Calculated properties

With HISS, we obtain for Pt(Si) in β-trisilicon tetranitride (net spin 1 μB at charge +1 and 0 μB at charge 0) (remark: such values missed their lab check) a photon energy of vertical emission on electron capture at charge +1, if radiative of 4.81 eV, an E_abs for electron photoemission to the conduction band from q = 0 (vertical) of 6.14 eV, a vertical transition energy for radiative hole capture, initial charge state 0 of 0.49 eV and a vertical optical transition energy for hole ionization at q = +1 of 1.81 eV.
Calculations on Sb(Si) in alpha-quartz silicon(IV) oxide (net spin 0 μB at charge +1 and 1 μB at charge 0) with HISS (remark: such values missed their lab check) yield a photon energy of vertical emission on electron capture at charge +1, if radiative of 2.54 eV, an E_abs for electron photoemission to the conduction band from q = 0 (vertical) of 6.77 eV, a vertical transition energy for radiative hole capture, initial charge state 0 of 2.21 eV and a vertical optical transition energy for hole ionization at q = +1 of 6.43 eV.
With DD-r2SCAN, we obtain for Au(Ga) in wurtzite gallium mononitride (net spin 3 μB at charge +1 and 2 μB at charge 0) (remark: such values missed their lab check) a photon energy of vertical emission on electron capture at charge +1, if radiative of 2.18 eV, an E_abs for electron photoemission to the conduction band from q = 0 (vertical) of 3.07 eV, a vertical transition energy for radiative hole capture, initial charge state 0 of 0.62 eV and a vertical optical transition energy for hole ionization at q = +1 of 1.51 eV.
Calculations on Ru(Hf) in baddeleyite-type hafnium(IV) oxide (net spin 1 μB at charge -1 and 0 μB at charge -2) with HSE06 hybrid DFT (remark: the host also self-traps holes; such energies were too low in their lab check) yield a vertical transition energy for radiative hole capture, initial charge state -2 of 3.17 eV and a vertical optical transition energy for hole ionization at q = -1 of 5.03 eV.
With r2SCAN meta-GGA, we obtain for Ti on Ga's site in zinc-blende GaAs (F-43m) (net spin 0 μB at charge +1 and 1 μB at charge 0) (remark: such energies were too low in their lab check) a photon energy of vertical emission on electron capture at charge +1, if radiative of 0.48 eV, an E_abs for electron photoemission to the conduction band from q = 0 (vertical) of 0.68 eV, a vertical transition energy for radiative hole capture, initial charge state 0 of 0.28 eV and a vertical optical transition energy for hole ionization at q = +1 of 0.48 eV.
With HISS, we obtain for Os on Zr's site in monoclinic ZrO2 (P21/c) (net spin 3 μB at charge +1 and 2 μB at charge 0) (remark: the host also self-traps holes; such values missed their lab check) a vertical transition energy for radiative hole capture, initial charge state 0 of 2.23 eV and a vertical optical transition energy for hole ionization at q = +1 of 4.08 eV.
Calculations on interstitial H next to interstitial O in InGaZnO4 (P2/m) (with its cations ordered, net spin 1 μB at charge +2 and 0 μB at charge +1, in a metastable form at charge +1) with DD-r2SCAN (remark: the pair isn't bound at some charges; such values missed their lab check) yield a photon energy of vertical emission on electron capture at charge +2, if radiative of 1.39 eV and a vertical optical transition energy for hole ionization at q = +2 of 2.70 eV.
Calculations on the Au(Si)-In(Si) associate in diamond cubic elemental silicon (Fd-3m) (net spin 1 μB at charge +1 and 2 μB at charge 0) with r2SCAN meta-GGA (remark: the spin is unsure; depends on the cell's size; such energies were too low in their lab check) yield a photon energy of vertical emission on electron capture at charge +1, if radiative of 0.63 eV, an E_abs for electron photoemission to the conduction band from q = 0 (vertical) of 0.68 eV, a vertical transition energy for radiative hole capture, initial charge state 0 of 0.09 eV and a vertical optical transition energy for hole ionization at q = +1 of 0.15 eV.
With HSE06 hybrid DFT, we obtain for W(Ga) in beta-gallium sesquioxide (C2/m) (on the Ga site with 6 O neighbours at a mean 2.00 Å, net spin 0 μB at charge +3 and 1 μB at charge +2) (remark: such energies were too low in their lab check) a photon energy of vertical emission on electron capture at charge +3, if radiative of 1.12 eV and an E_abs for electron photoemission to the conduction band from q = +2 (vertical) of 3.36 eV.
With HISS, we obtain for a vacancy of Si in 3C-SiC (F-43m) (net spin 0 μB at charge 0 and 1 μB at charge -1, in a metastable form at charge -1) (remark: the spin is unsure; may be a broken-symmetry spin state; such values missed their lab check) a photon energy of vertical emission on electron capture at charge 0, if radiative of 0.36 eV, an E_abs for electron photoemission to the conduction band from q = -1 (vertical) of 1.08 eV, a vertical transition energy for radiative hole capture, initial charge state -1 of 1.67 eV and a vertical optical transition energy for hole ionization at q = 0 of 2.39 eV.